[B3LYP-D4/C-PCM] water-solvated SiCl3-Cl, bond at the dash intact, prior to any attack: internuclear distance of the scissile Si–Cl bond to the leaving group = 2.038 Å
[ωB97X-D3(BJ)] complex formed by TiCl4 and SiH3N(CH3)2 in the gas phase before they exchange ligands to produce Ti(N(CH3)2)Cl3 and SiH3Cl, multiplicity: singlet: Si-Cl internuclear distance for the bond formed in going from reactants to products = 3.16 Å, Mayer bond order (MBO) of the Si–Cl bond created during the reaction = 0.05
[ωB97X-D3(BJ)] pre-reactive complex in the gas-phase reaction of WCl5 with SiH(NH2)3 to give WHCl4 and SiCl(NH2)3, doublet; second reactant: a molecular model of a hydride on nitride; surface modeled: silicon nitride: Si-Cl internuclear distance for the bond formed in going from reactants to products = 3.33 Å, Mayer bond order (MBO) of the Si–Cl bond created during the reaction = 0.05
[ωB97X-D3(BJ)] gaseous SiClBr2, name: dibromochlorosilyl radical: d(Si–Cl) = 2.040 Å, silicon–bromine distance (centre to ligand) = 2.201 Å, Br–Si–Br interatomic angle = 110 degrees, angle Br-Si-Cl = 109 degrees
[ωB97X-D3(BJ)] gaseous SiCl2(OMe2)⁺, doublet, cation of: dichloro(dimethyl ether)silicon: silicon–chlorine distance (centre to ligand) = 1.999 Å, d(Si–O) = 1.784 Å, Cl–Si–Cl interatomic angle = 114 degrees, angle Cl-Si-O = 104 degrees
[ωB97X-D3(BJ)] gas-phase reaction SiCl(CH3)3 + Si(OCH3)(OSiH3)3 → Si(CH3)3(OSi(OSiH3)3) + CH3Cl, second reactant: a molecular model of a methoxy group; surface modeled: silica: Si–Cl bond distance (reacting bond, first reactant) = 2.08 Å, Mayer's bond order for the reacting silicon-chlorine bond in the first-listed reactant = 1.09, Hirshfeld charge of Si in the first reactant = 0.39 e, reacting C-O bond distance in reactant 2 = 1.42 Å, Mayer bond order of the reacting C-O bond in the second reactant = 0.87, Hirshfeld (stockholder) charge of carbon in the second reactant = -0.02 e
[ωB97X-D3(BJ)] gaseous SiCl2(AsH3), name: (arsine)dichlorosilicon: silicon–chlorine distance (centre to ligand) = 2.134 Å, d(Si–As) = 2.560 Å, angle As-Si-Cl = 86 degrees, Cl–Si–Cl interatomic angle = 100 degrees
[ωB97X-D3(BJ)] gaseous SiCl2(NHMe2)⁺, doublet, cation of: dichloro(dimethylamine)silicon: silicon–chlorine distance (centre to ligand) = 2.007 Å, d(Si–N) = 1.886 Å, Cl–Si–Cl interatomic angle = 115 degrees, smallest angle between Si–Cl and Si–N bonds at the same Si atom = 104 degrees, largest chlorine–silicon–nitrogen bond angle = 105 degrees
[B3LYP-D4/C-PCM] first transition state in the aqueous cleavage of the Si-Cl bond of Si(OSiH3)2(OH)-Cl (a cluster model of SiO2 with leftover Cl) by water, 3 further explicit waters, in pure water, associative path; at this point: Si-O forms: internuclear distance of the scissile Si–Cl bond to the leaving group = 2.183 Å, magnitude of the imaginary frequency ν‡ = 118 cm⁻¹, incipient Si–O bond length = 2.236 Å, angle of the bond being formed to the leaving-group bond = 177 degrees
[ωB97X-D3(BJ)] gas-phase transition state leading from HCl + Si(CH3)(OSiH3)3 to CH4 + SiCl(OSiH3)3, singlet path; second reactant: a molecular model of a methyl; surface modeled: a low-k organosilicate: d(Si–Cl) of the forming bond = 2.81 Å, Mayer bond index for the forming Si-Cl bond = 0.31